## SiGe₃N₄O₂ [P1], neutral O self-interstitial, 30-atom simulation cell
PBEsol results
largest atomic shift in the host crystal: 0.524 Å